cubic Fr2NbBr6 (Fm-3m, #225)
functional: DFT (PBEsol)
lowest q = 0 optical phonon frequency ν_opt (minus sign if imaginary): 35.91 cm^-1

UV2 (Fd-3m), La substituting for U, 1 in 8
functional: PET-OMat-S (machine-learned potential)
substitutional energy: 1.3 eV